Computed values

- Al(Hf) substitutional point defect at the 180° domain wall with (100) wall plane in FE orthorhombic Pca2_1 HfO2, with the tetragonal pattern kept and the polar layers in register, charge -1, defect at (0, 0, 0) of the non-polar parent's cell, one defect per 51 Å² of wall: r2SCAN on r2SCAN+rVV10 geometries (remark: not checked against measurements; the fixed cell favours places midway through a step; uncorrected for its images' field, which can attract the wall) binding energy to the wall (positive if they attract) 0.066 eV
- clean (110) facet of W, reaction Ta(NMe2)5 → Ta(NMe2)4* + NMe2* (Ta(NMe2)5 = pentakis(dimethylamido)tantalum) at a full inhibitor layer of (dimethylamino)trimethylsilane (bound by SiMe3(NMe2) → SiC5H14N* + ½ H2; 2.0 per nm²), 1.48 nm² cell, gas at 10 Pa: transition-state theory on r2SCAN+rVV10 (remark: not checked against measurements; a product has no bond to the surface, and might desorb; the inhibitors move aside, over an unknown barrier; with estimated vibrations) log10 of the reverse rate constant in s⁻¹ (250 °C) -2.7
- the reaction MoO2Br2* → MoOBr2* + O* on Mo(321): harmonic transition-state theory on RPBE//rev-vdW-DF2 (remark: a pose with a barely broken bond is lower; it probably has a faster way to split; further bonds break past the saddle) log10 of the backward rate constant in s⁻¹ (300 °C, per site at unit coverages) 8.5
- gaseous Sb(vinyl)3, name: trivinylantimony: binary-encounter-Bethe (BEB) theory on Hartree-Fock orbitals with an ωB97M-V threshold (remark: not checked against measurements) electron-impact ionization rate coefficient (Maxwellian electrons, kT = 2 eV) 8.4e-16 m³/s, electron-impact ionization rate coefficient (Maxwellian electrons, kT = 3 eV) 5.7e-15 m³/s, electron-impact ionization rate coefficient (Maxwellian electrons, kT = 5 eV) 3.2e-14 m³/s, electron-impact ionization rate coefficient (Maxwellian electrons, kT = 10 eV) 1.5e-13 m³/s
- θ-TaN(0001), with a full layer of NH in the places of the next N, surface Ta atom (bonded to 6 N; 1.2 Å below the surface's top heavy atom; one of 12 alike): r2SCAN+rVV10 (remark: an idealized termination) shortest bond length Ta-N 2.09 Å, longest bond length Ta-N 2.24 Å
- Al adatom on Al-terminated L12 Al3Zr(110), ideal cut, lowest-energy termination: DFT (r2SCAN) (remark: not checked against measurements) effective formation energy (against the bulk, stoichiometric crystal at 300 °C) 0.45 eV
- In-Ga-Zn oxide (amorphous, 2:1:2 metal atomic ratio), O atom (neighbours Ga at 1.85 Å (which has 4 O), Zn at 1.92 Å (4 O), Zn at 2.15 Å (4 O), Zn at 2.19 Å (4 O); 3.6 Å from the defect) at an O vacancy holding one H (charge -1; as H on metal; the missing O was bonded to 1 In, 1 Ga and 1 Zn; nearest metals Ga at 1.8 Å, Zn at 2.0 Å, In at 2.5 Å, Zn at 3.0 Å and Zn at 3.3 Å): HSE06 on r2SCAN geometries (remark: such values missed their lab check; a learned potential made the glass; it may ionize in a larger cell; metals trap two of the electrons, and in HSE06 such forms are almost never as stable as charge +1; includes a lasting rearrangement of the glass) quadrupole coupling C_Q of ¹⁷O -3.43 MHz, field-gradient asymmetry η 0.32
- monoclinic zirconium oxide (P21/c, no. 14), nearest-neighbor Ga(Zr)–v(O) pair, charge +1, on the O site with 3 Zr at 2.05 to 2.16 Å, atom: O with 1 Ga at 1.99 Å and 3 Zr at 2.14 to 2.49 Å, 2.0 Å from the defect: DFT (r2SCAN) Bader charge of O (ground state) -1.37 e, change in the Bader charge of O (from the perfect crystal) -0.01 e
- antipolar orthorhombic (Pbca) HfO2 with uncompensated vacancies on 1.56% of the O sites, clamped to the polar phase's (111) plane at 0% biaxial strain, in its own lowest orientation, Hf32O63 cell: r2SCAN+rVV10 mean Bader charge of Hf 2.69 e, mean Bader charge of O -1.37 e
- otherwise bare RuAl(110) slab with adsorbed ClSiMe3, coverage 1.00 per nm², intact: vdW-DF2 (remark: the same calculation in r2SCAN+rVV10 missed its lab check; at best metastable, as a reacted form is lower in r2SCAN+rVV10) adsorption energy (negative if bound) -0.52 eV
- In-Ga-Zn oxide (amorphous, 1:1:4 metal atomic ratio), O atom (neighbours Zn at 1.93 Å (which has 4 O), Zn at 1.97 Å (4 O), In at 2.04 Å (5 O); 2.77 Å from the defect) at interstitial H (charge -1; as H on metal; nearest metals Zn at 1.6 Å, Zn at 2.0 Å, Zn at 2.5 Å, Zn at 2.7 Å and Zn at 3.1 Å): HSE06 on r2SCAN geometries (remark: such values missed their lab check; a learned potential made the glass; usually not the lowest form at this charge; the sign means little, as η is near 1) quadrupole coupling C_Q of ¹⁷O 4.48 MHz, field-gradient asymmetry η 0.98
- gas-phase dissociative ionization e⁻ + WO(NMe2) → W(NMe2)⁺ + O + 2 e⁻: r2SCAN-D4//ωB97X-D3(BJ) (remark: not checked against measurements) thermochemical threshold energy at 0 K 13.80 eV
- solid Zn2(S2CNEt2)2(Et)2, molecular crystal, space group P21/c, 2 formula units per primitive cell: r2SCAN-D4//rev-vdW-DF2 (remark: the same calculation in rev-vdW-DF2 missed its lab check on differences between like compounds; melting and decomposition are ignored; this method overstates metal-organics' vapor pressures, on average over tenfold) log10 of the vapor pressure in Pa (25 °C) -2.9, log10 of the vapor pressure in Pa (100 °C) 1.1, log10 of the vapor pressure in Pa (150 °C) 3.0, log10 of the vapor pressure in Pa (200 °C) 4.5, sublimation temperature at a vapor pressure of 1 Torr 398 K
- wurtzite Al0.75Sc0.25N with 16.7% Ga on the cation sublattice, (0001) film at +3% biaxial strain, one quasi-random Al28Sc12Ga8N48 cell: DFT (r2SCAN) (remark: not checked against measurements) static permittivity perpendicular to c (at fixed strain) 10.00, static permittivity along c (at fixed strain) 14.03
- zinc-blende GaAs (F-43m), interstitial C, charge +1, spin 1/2, about C2v symmetry, nucleus: Ga with 4 As at 2.43 to 2.46 Å, 3.47 Å from the atom with the most spin, mean of 4 alike: hybrid DFT (HSE06) net spin on the atom (in its Voronoi cell) 0.029 electrons, net s spin on the atom (in its PAW sphere) 0.008 electrons, net p spin on the atom (in its PAW sphere) 0.020 electrons, net d spin on the atom (in its PAW sphere) 0.002 electrons
- the reaction CH3CH2CH2C* → CH3CH2CHC* + H* on Ru/Si-terminated CsCl-type RuSi(110): harmonic transition-state theory on RPBE//rev-vdW-DF2 log10 of the forward rate constant in s⁻¹ (200 °C) 8.2, log10 of the forward rate constant in s⁻¹ (300 °C) 9.0, log10 of the forward rate constant in s⁻¹ (400 °C) 9.5, log10 of the backward rate constant in s⁻¹ (300 °C, per site at unit coverages) 9.6
- SiF3CH3* on Si-terminated CoSi2(111): rev-vdW-DF2 (remark: this method missed its lab check) adsorption energy (negative if bound) -0.27 eV, formation energy (against CH4(g), SiH4(g), HF(g) and H2(g)) -4.14 eV
- polar orthorhombic (Pca21) Hf0.5Zr0.5O2 with Bi on 12.5% of the cation sites and compensating vacancies on 3.12% of the O sites, stress-free, one quasi-random Hf14Zr14Bi4O62 cell: r2SCAN+rVV10 effective coordination number of O 3.2, mean bond length of O 2.139 Å
- wurtzite GaN with As on 2.08% of the anion sites, stress-free, Ga48N47As cell: DFT (LDA) (remark: not checked against measurements) longitudinal sound speed along c at open circuit 8.03 km/s
- the gas-phase abstraction SiH2Cl2 + NH2 → SiHCl2 + NH3: CCSD(T)//ωB97X-D3(BJ) (remark: the same calculation in ωB97M-V missed its lab check on activation energies) activation enthalpy at 298 K (from separated reactants, doublet path) 20.2 kJ/mol
- gas-phase electron-impact dissociative ionization e + SiCl2Br → SiClBr⁺ + Cl + 2e: ωB97M-V//ωB97X-D3(BJ) (remark: not checked against measurements) thermochemical threshold energy at 0 K 12.17 eV
- SiHCl3 + SiH2 → SiH3SiCl3 (insertion, gas phase): ωB97X-D3(BJ) Si-H distance (broken bond, in the product) 3.12 Å, Si-H Mayer bond order (broken bond, in the product) 0.00, Si-Si distance (new bond in the product) 2.31 Å, Si-Si Mayer bond order (new bond in the product) 0.94, Si-H distance (new bond in the product) 1.48 Å, Si-H Mayer bond order (new bond in the product) 0.95
- amorphous InGaZnO4 surface at a coverage of 6.9 OH per nm², N atom (in C10H31N5Ta; bonded to H, 2 C and Ta; donating an H bond to O) of reacted Ta(NMe2)5 (turned into C10H31N5Ta (with H from the slab, on Ga and O)), coverage 0.86 per nm²: PBEsol ΔSCF on r2SCAN+rVV10 geometries (remark: its lab check passed, but had no case like this; one small patch, and a learned potential made the glass; the surface is metastable, as it has a lower form; other products may be lower) core-level N 1s binding energy (from the vacuum level of the adsorbate-free surface, calibrated to one measured line) 403.90 eV
- gas-phase dissociative electron attachment e⁻ + Zr(SiMe3)Cl3 → Zr(SiMe3)Cl2⁻ + Cl: r2SCAN-D4//ωB97X-D3(BJ) (remark: not checked against measurements) thermochemical threshold energy at 0 K 3.71 eV